DFT results

GGA-PBEsol run on HfZr2SnO8 (hafnium zirconium tin oxide) (No. 111) finished: lowest optical-branch frequency at the BZ center (negative for an imaginary mode) = 115.7 cm^-1, direction-averaged optical dielectric constant = 5.409, zero-frequency electronic refractive index (directional average) = 2.326, optical birefringence (extraordinary minus ordinary) = -0.009